binary-encounter-Bethe (BEB) theory on G0W0 levels//ωB97X-D3(BJ) run on gaseous AlMe(vinyl), name: methyl(vinyl)aluminium (remark: not checked against measurements) finished: electron-impact ionization rate coefficient (Maxwellian electrons, kT = 2 eV) = 7.6e-16 m³/s, electron-impact ionization rate coefficient (Maxwellian electrons, kT = 3 eV) = 4.5e-15 m³/s, electron-impact ionization rate coefficient (Maxwellian electrons, kT = 5 eV) = 2.3e-14 m³/s, electron-impact ionization rate coefficient (Maxwellian electrons, kT = 10 eV) = 1e-13 m³/s
DFT-HSE06 run on β-Ga2O3 in C2/m, Si_{Ga}-Li_{Ga}, charge 0, spin 1/2, on the Ga site with 4 O at a mean 1.84 Å and the Ga site with 4 O at a mean 1.84 Å, about C1 symmetry, nucleus: Ga with 6 O at 1.93 to 2.08 Å, 2.01 Å from the atom with the most spin finished: quadrupole coupling eQVzz/h of ⁶⁹Ga = 10.5 MHz, field-gradient asymmetry η = 0.88, net spin on the atom (in its Voronoi cell) = -0.006 electrons, net s spin on the atom (in its PAW sphere) = -0.004 electrons, net p spin on the atom (in its PAW sphere) = -0.007 electrons
DFT-r2SCAN run on amorphous In-Zn oxide (In:Zn = 1:5), O atom (bonded to 4 Zn; 2.89 Å from the defect) at an O vacancy (charge +2; the missing O was bonded to 4 Zn; nearest metals Zn at 1.9 Å, Zn at 1.9 Å, Zn at 2.1 Å, Zn at 2.3 Å and Zn at 3.4 Å) (remark: not checked against measurements; a learned potential made the glass; includes a lasting rearrangement of the glass; without the cell's charged background, about 0.2 eV higher per unit of positive charge; with the core hole its sign may differ) finished: initial-state O 1s binding-energy shift (relative to its element's mean in the defect-free film) = 0.31 eV, initial-state O 1s binding-energy shift (relative to the same atom without the defect) = 0.34 eV
r2SCAN+rVV10 run on H-covered Ge(001)-2×1, reaction Si3H8(g) + H* → Si2H5* + SiH4(g) (exchange with a surface group; the molecule's Si atom gives one of its own H atoms to the leaving group, and takes the surface's) at a surface Sn atom next to Ge, 2.56 nm² cell finished: zero-point correction to the activation barrier (from the adsorbed state) = -0.04 eV, zero-point correction to the transition-state energy (relative to the separated reactants) = -0.01 eV, zero-point correction to the adsorption energy before reaction = 0.04 eV, zero-point correction to the reaction energy (from the separated reactants to the separated products) = 0.02 eV
DFT-r2SCAN run on amorphous phase of In-Ga-Zn-O with 3:1:1 cation stoichiometry, O atom (bonded to 2 In and 2 Ga; to 2 In and 1 Ga without the defect; 3.46 Å from the defect) at interstitial H (charge -1; as a hydroxyl; nearest metals Ga at 2.5 Å, In at 2.7 Å, Ga at 2.7 Å, In at 2.9 Å and Ga at 3.1 Å) (remark: not checked against measurements; a learned potential made the glass; it may ionize in a larger cell; metals trap two of the electrons, and in HSE06 such forms are almost never as stable as charge +1; includes a lasting rearrangement of the glass; without the cell's charged background, about 0.2 eV higher per unit of positive charge; with the core hole its sign may differ) finished: initial-state O 1s binding-energy shift (relative to its element's mean in the defect-free film) = 0.10 eV, initial-state O 1s binding-energy shift (relative to the same atom without the defect) = 0.44 eV
ωB97M-V/SMD//B3LYP-D4 run on HF-induced splitting of SiH(GeH3)2-OH (SiGe model cluster) at its Si–O bond with H3O⁺ as co-reactant under aqueous conditions, associative reaction path, 1 M etchant as a preformed complex, 3 added explicit waters (remark: this method missed its lab check) finished: Gibbs energy of the reactant complex relative to the separated reactants (25 °C) = 17.5 kJ/mol, Gibbs energy of the first transition state relative to the separated reactants (Si-F forms and 3 H transfers, 25 °C) = 43.8 kJ/mol, Gibbs energy of the intermediate relative to the separated reactants (adduct, 25 °C) = 11.3 kJ/mol, Gibbs energy of the product complex relative to the separated reactants (25 °C) = 0.2 kJ/mol
r2SCAN on HSE06 geometries run on c-In2O3, F_{i}-Ga_{In}, charge 0, spin 1/2, on the In site with 6 O at a mean 2.18 Å, about C1 symmetry, nucleus: F with 2 In at 2.11 to 2.14 Å and 1 O at 2.34 Å, part of the defect, 2.34 Å from the atom with the most spin finished: net spin on the atom (in its Voronoi cell) = 0.057 electrons
rev-vdW-DF2//r2SCAN+rVV10 run on β-ZrF4(-111) slab, reaction Zr* + 4 F* + 2 SiH4(g) → Zr vacancy + ZrH2F2(g) + 2 SiH3F(g) at a top Zr atom (originally bonded to 6 F), in-plane supercell area: 1.80 nm2 (remark: r2SCAN+rVV10 missed its lab check on which materials etch) finished: overall reaction energy per atom removed = 4.37 eV